DFT results

| formula | system | functional | remark | ⁷¹Ga quadrupole coupling constant (C_Q) [MHz] | EFG tensor asymmetry |
|---|---|---|---|---|---|
| InGaZnO<sub>4</sub> in the amorphous state | Ga atom (bonded to 4 O; 2.83 Å from the defect) at interstitial H (charge -1; as H on metal; nearest metals Ga at 1.6 Å, Zn at 2.0 Å, Ga at 2.8 Å, In at 3.0 Å and Ga at 3.3 Å) | r2SCAN | such values missed their lab check; a learned potential made the glass; usually not the lowest form at this charge; includes a lasting rearrangement of the glass | -17.2 | 0.23 |